First-principles data

Formula, Case, Theory, Remark, Result
bilayer of GaSe-type Ga2SSe (S-Ga-Ga-Se from the bottom) with its upper layer shifted 5/6 of the cell's long diagonal from AbbA AbbA stacking, "sites lettered from the bottom, anions in capitals, AbbA BccB is at 1/3", r2SCAN+rVV10, not checked against measurements, ΔE vs. AbbA BccB stacking 41.11 meV per unit cell; interlayer gap Δz between the interfacial atomic planes 3.621 Å; electrostatic potential step Δφ across the slab (vacuum above minus below) 442.9 mV
"SrTiO3 in the perovskite structure with 6 Ca and 6 Zr substituting for Sr and Ti, respectively, per 8 f.u.", "one SQS supercell, lattice and ions fully relaxed", r2SCAN+rVV10, not checked against measurements; the perovskite cell's tilts and polarity may come from its cation order, E_form from 0.25 perovskite-type SrTiO3 and 0.75 perovskite-type CaZrO3 110.1 meV per formula unit